Computed values

InGaAsSb (space group #6)
functional: DFT (PBEsol)
unit cell dimension a: 6.089 angstrom
b-axis length: 4.306 angstrom
c-axis length: 8.652 angstrom
lattice angle β of the conventional cell: 90.04 degrees